Compound; Symmetry; Theory; Formation energy from the elements [eV/atom]; observed
Al2O3; R-3; GGA-PBE; -2.91; Al2O3 (phase not stated): formation enthalpy -1669.8 kJ/mol (298 K)